When monoclinic AgP2VSe6 (C2, #5) is calculated with HSE03, the largest spin moment on one atom is 1.953 μB. We ran PBE on La2FeAlO6 (R-3) (remark: not the ground state) and found that its largest spin moment on one atom is 3.785 μB. When Mn incorporated on the Cu sublattice in 2H-GaCuO2 (1 in every 8 substituted) is calculated with PBE (remark: doubtful), the largest spin moment on one atom is 3.298 μB. We ran r2SCAN on Br incorporated on the O sublattice (site 1 of 4) in monoclinic NbTaY2O8 (C2, #5) (1 in every 16 substituted) (remark: doubtful) and found that its largest spin moment on one atom is 0.366 μB. When orthorhombic Mn3MgF8 (Immm, #71) is calculated with PBE, the largest spin moment on one atom is 4.564 μB. When a neutral Fe-on-Co antisite in Heusler FeCo2Ge (Fm-3m) (32-atom cell) is calculated with PBEsol, the largest spin moment on one atom is 2.775 μB. We ran LDA on rhombohedral MnGeCl6 (R3, #146) and found that its largest spin moment on one atom is 4.271 μB. We ran HSE06 on a two-dimensional structure of monoclinic CoFeO4 (P2/m, #10) (layer number N = 1) and found that its largest spin moment on one atom is 2.891 μB. We ran HSE06 on the (11-20) surface of CsCrS2 (R-3m) (7.3 Å film) and found that its largest spin moment on one atom is 2.987 μB. When rhombohedral CuMgO3 (R-3, #148) is calculated with LDA+U, the largest spin moment on one atom is 0.526 μB. When Cd2Mn3Te5 (Cm) is calculated with r2SCAN (remark: not the ground state), the largest spin moment on one atom is 4.449 μB. We ran MS2 on a two-dimensional structure of orthorhombic CrSBr (Pmmn, #59) (2 monolayers) and found that its largest spin moment on one atom is 2.931 μB.